Computed values

monoclinic C7H5ClO2 (P2_1) by rVV10 (remark: doubtful: the cell isn't fully relaxed) => mh* (harmonic average over directions) 2.700 m_0
monoclinic ordered Zr0.25Ti0.75O2 (Pm), ε_[010] = -1.2%, uniaxial by WC => mh* (harmonic average over directions) 1.536 m_0